DFT results

formula  symmetry  case  method  result
W2VNbO10  #5  -  PBEsol  formation energy per atom -2.27 eV atom⁻¹
D03 Fe3Ge  -  tin replacing germanium, 1 in 8  r²SCAN+rVV10  average DOS within approximately ±0.4 eV of the Fermi level 0.779 states/eV per atom; spin polarization near the Fermi level -50.95 %; total spin magnetic moment of the cell 57.23 μ_B; highest spin magnetic moment among all atomic sites 2.729 μ_B